First-principles data

LC-ωPBE run on O vacancy near the amorphous SiO₂/amorphous InGaZnO₄ interface, 5.9 Å into the amorphous SiO2 from interface 2, total charge 0, reaction: Si-Si + a free H atom → Si• + H-Si, or a bridge of H (remark: one path at one site in one model; not checked against measurements) finished: forward activation energy = 0.09 eV
RPBE run on SiO₂ layer on Si(110), Si dangling bond (backed by three Si, a centre of the Pb family) near the interface, 0.7 Å into the Si from interface 2, total charge 0, reaction: Si• + H2 → Si-H + H (remark: one path at one site in one model; the released atom ends up bonded, not free; the same calculation in HSE06 missed its lab check) finished: forward activation energy = 0.90 eV, E_a,rev = 0.69 eV, reaction energy ΔE_r (E_FS − E_IS) = 0.20 eV